Calculated properties

When the (11-20) surface of CdZn3S4 in P3m1 (5.9 Å film) is calculated with GGA-PBE, the E_surf is 0.37 J m-2.

We ran HSE06@PBE on a (0 0 1)-oriented surface of scheelite-type zirconium germanate (7.9 Å thin film) and found that its calculated direct band gap is 5.936 eV.